tungsten nitride W<sub>3</sub>N<sub>2</sub> (R-3m) by r²SCAN => N(E) within ~0.2 eV of E<sub>F</sub> 0.452 states/eV per atom, unscreened plasma energy averaged over polarisation directions 6.974 eV, in-plane Drude plasma frequency 8.346 eV, bare c-axis plasma frequency ω<sub>p</sub>,c 2.570 eV, direction-averaged ρλ 7.807 10⁻¹⁶ Ω m², resistivity–mean free path product in the basal plane 5.682 10⁻¹⁶ Ω m²